First-principles data

| Crystal | Space group | System | Functional | Remark | Result |
|---|---|---|---|---|---|
| diamond cubic Si | Fd-3m | Pt on Si's site next to interstitial O, charge +1, spin 1/2, about Cs symmetry, nucleus: Si with 4 Si at 2.35 to 2.37 Å, 5.89 Å from the atom with the most spin, mean of 2 alike | DD-PBE0 on HSE06 geometries | probably depends on the cell's size | integrated spin magnetization in the atom's Voronoi volume 0.012 electrons |
| 4H-SiC | P63mc | Cu on Si's site, 4H polytype, charge +1, spin 1, on the hexagonal site of Si, about C1 symmetry, nucleus: Cu with 4 C at 2.00 to 2.02 Å, part of the defect, 2.01 Å from the atom with the most spin | DD-PBE0 on HSE06 geometries | - | integrated spin magnetization in the atom's Voronoi volume 0.422 electrons |
| monoclinic HfO2 | - | W_Hf, charge 0, spin 1, about C1 symmetry, nucleus: Hf with 7 O at 2.04 to 2.25 Å, 3.41 Å from the atom with the most spin, mean of 2 alike | HSE06 | - | integrated spin magnetization in the atom's Voronoi volume 0.005 electrons; d-projected spin magnetization within the atom's PAW sphere 0.004 electrons |
| β-Si3N4 | - | Fe_i, charge +1, spin 3/2, about S6 symmetry, nucleus: Fe with 6 N at 2.44 Å, part of the defect and with the most spin | r²SCAN on HSE06 geometries | - | integrated spin magnetization in the atom's Voronoi volume 2.914 electrons |